- bare monoclinic ZrO2(-111) substrate, ordered monolayer of the carboxylic acid C7H5F9O2 (R-COOH → RCOO* + H*, R = 1H,1H,2H,2H-perfluorohexyl, H* on a surface anion), coverage 3.38 molecules nm⁻², 3 per surface cell: rev-vdW-DF2 (remark: this kind of calculation missed its lab check; such tilts were far too large) average tail tilt angle from the surface normal 37.7 deg
- bare tetragonal SrTiO3(001), SrO-ended, ordered monolayer of the carboxylic acid C9H18O2 (R-COOH → RCOO* + H*, R = octyl, H* on a surface anion), 4.95 molecules per nm², 3 per cell: rev-vdW-DF2 (remark: this kind of calculation missed its lab check; such tilts were far too large) average tail tilt angle from the surface normal 31 deg
- pristine (110) facet of Ta, ordered monolayer of the thiol C6HF5S (R-SH → RS* + ½ H2, R = pentafluorophenyl), coverage 4.35 molecules nm⁻², 2 per surface cell: rev-vdW-DF2 (remark: this kind of calculation missed its lab check; such tilts were far too large) average tail tilt angle from the surface normal 1 deg
- clean (110) facet of RuAl, ordered monolayer of the phosphonic acid C12H24F3O3P (R-PO(OH)2 → RPO3H* + ½ H2, R = 12,12,12-trifluorododecyl), coverage 3.19 molecules nm⁻², 2 per surface cell: rev-vdW-DF2 (remark: this kind of calculation missed its lab check; r2SCAN+rVV10's magnetism here may be an artefact; such tilts were far too large) average tail tilt angle from the surface normal 56 deg